Calculated properties

Task: estimate the r²SCAN+rVV10 result for Ag$_2$CdSBr$_2$ (space group No. 36).
Answer: volume 25.4 Å³/atom

Task: estimate the r²SCAN+rVV10 result for RePO$_3$Cl$_6$ (space group No. 14).
Answer: electrons per atom (filled shells, Cl 3p) 5.2 and band centre from the valence band top (filled shells, Cl 3p) -2.13 eV

Q: What does DFT (r2SCAN) give for TiAuSn (space group No. 186)?
A: The plasma frequency is 1.12 eV, the rms Fermi velocity is 1.98 ×10⁵ m/s, the resistivity times mean free path is 85.3 ×10⁻¹⁶ Ω m², the lowest plasma frequency is 1.05 eV, the highest plasma frequency is 1.25 eV and the resistivity times mean free path along best axis is 77.9 ×10⁻¹⁶ Ω m².

Task: estimate the r²SCAN+rVV10 result for Ba$_3$InBi$_3$ (space group No. 62).
Answer: states at the Fermi level 0.010 per eV per atom

Task: estimate the DFT (r2SCAN) result for Pb$_3$Cd$_2$O$_8$ (space group No. 12).
Answer: mean electron effective mass 0.20 m_e

Task: estimate the DFT (r2SCAN) result for La$_2$Pd$_3$GaAs$_4$ (space group No. 115).
Answer: interband ε2 (3 eV) 13 and interband ε2 (5 eV) 8.2

Task: estimate the r²SCAN+rVV10 result for NaLaZnTe$_3$ (space group No. 63).
Answer: nearest neighbours (Zn–Te) 2.64 Å, nearest neighbours (La–Te) 3.19 Å and nearest neighbours (Na–Te) 3.32 Å

Task: estimate the DFT (r2SCAN) result for K$_2$Ta$_2$O$_3$F$_6$ (space group No. 62).
Answer: energy above hull 0.0 meV/atom, cohesive energy 5.78 eV/atom, density 4.87 g/cm³ and formation energy with spin-orbit coupling -3.366 eV/atom
Experimentally, it has a density of 4.79 g/cm³.

Q: What does r²SCAN+SOC give for C$_{20}$H$_{18}$OS (space group No. 4)?
A: The valence spin splitting is 0.00 meV and the conduction spin splitting is 0.00 meV.

Task: estimate the r²SCAN+rVV10 result for C13H13N (space group P21).
Answer: electrons per atom (filled shells, C 2p) 2.9, band centre from the valence band top (filled shells, C 2p) -4.53 eV, electrons per atom (filled shells, H 1s) 0.7, band centre from the valence band top (filled shells, H 1s) -5.07 eV, electrons per atom (filled shells, N 2p) 3.6 and band centre from the valence band top (filled shells, N 2p) -2.94 eV

Q: What does DFT (r2SCAN) give for SrCa$_3$Ag (space group No. 8)?
A: The bulk modulus is 20 GPa.

Task: estimate the DFT (r2SCAN) result for Pd$_3$PtGe$_4$ (space group No. 6).
Answer: mean interband ε2 from 800 to 2500 nm 30

Task: estimate the DFT (r2SCAN) result for LaRhTeO6 (space group P-31c).
Answer: electron mass (in the ab plane) 3.2 m_e and electron mass (along c) 5.9 m_e

Task: estimate the r²SCAN+SOC result for BaAl2Se4 (space group I4/m).
Answer: valence spin splitting 0.00 meV, valence spin splitting coefficient α 0.00 eV Å, conduction spin splitting 0.00 meV and conduction spin splitting coefficient α 0.00 eV Å

Task: estimate the DFT (r2SCAN) result for Mg2AuZn6 (space group C2/m).
Answer: states at the Fermi level per eV per atom of its element (Au 5d) 0.033 and states at the Fermi level per eV per atom of its element (Zn 3d) 0.005

Q: What does DFT (r2SCAN) give for Sc$_8$NiIn$_3$ (space group No. 186)?
A: The quadrupole coupling size (In) is 88.4 MHz and the highest NQR line (In) is 13.7 MHz.